| compound | space group | case | functional | energy of cleavage [J/m^2] |
|---|---|---|---|---|
| B$_{2}$S$_{2}$O$_{9}$ | #5 | two-dimensional structure, 3 layers | r2SCAN+D4 | 0.21 |